Calculations on a surface Hf atom (bonded to 4 O, 2 F and H; 1.1 Å below the adsorbate-free surface's top heavy atom) beside intact adsorbed B2H6 on fluorinated m-HfO2(001) with 7.6 bridging F/nm² (adsorbed at a surface density of 0.95 × 10¹⁴ per cm²) with HSE06 ΔSCF on r2SCAN+rVV10 geometries (remark: its lab check passed, but had no case like this; one of several forms of this termination; the surface is metastable, as it has a lower form; its calibration, in a metal, may not carry over; at best metastable, as a reacted form is lower; less sure for a transition metal in a compound) yield a binding energy Eb of the hafnium 4f7/2 level with respect to the vacuum level of the surface without adsorbates (calibrated to one measured line) of 22.76 eV.